DFT results

Formula	Symmetry	Theory	400–700 nm absorption cross section per volume of a sphere in water in the small-particle limit [μm²/μm³]	700–1350 nm absorption cross section per volume of a sphere in water in the small-particle limit [μm²/μm³]
Pd3InAl	P21/m	r²SCAN	24	4.6
zinc silicon diarsenide (ZnSiAs₂)	R3m, rhombohedral	r²SCAN	4.5	2.7
Ba2Au3Ga4Sn	P-4m2	r²SCAN	18	5.4
BaCaAu4	P6/mmm	r²SCAN	24	12
Rh₄Pt₂In₂B	I4/mmm, tetragonal	r²SCAN	15	4.0
SrRhC₂	P4₁, tetragonal	r²SCAN	16	9.9
Ca₂PdZn₃Al₄	P4̄m2, tetragonal	r²SCAN	20	5.7
Hf₂Zr₃Zn₃	Immm, orthorhombic	r²SCAN	14	4.3
Ca2Pt3CuSb4	P-4m2	r²SCAN	20	7.7
SmCuCd	P6̄2m, hexagonal	r²SCAN	20	7.2
ordered SrGa₃.₅Al₀.₅	P4̄m2, tetragonal	r²SCAN	9.5	4.8
Ti₃BBi	Cmcm, orthorhombic	r²SCAN	14	5.4
Ca₃Pd₂Si₄	C2/m, monoclinic	r²SCAN	18	7.6
In₈Ga₃Bi₂	C2/m, monoclinic	r²SCAN	6.1	1.6
Ta2Pd3Pt4	C2/m	r²SCAN	8.5	4.0
SrCuBiAs	P4/nmm	r²SCAN+rVV10	26	3.7